{"compound": "zinc-blende indium(III) phosphide", "space_group": "F-43m", "system": "pressurized to 4 GPa", "method": "PBEsol+D3(BJ)", "electron band mass [mₑ]": 0.08, "experimental value": "InP (F-43m) at ambient pressure: electron mass = 0.078 m_e (298 K)"}
{"compound": "cubic cadmium sulphide", "space_group": "F-43m", "system": "pressurized to 4 GPa", "method": "DFT (PBE)", "electron band mass [mₑ]": 0.13, "experimental value": "CdS (phase not stated) at ambient pressure: electron mass = 0.2 m_e (isotropic)"}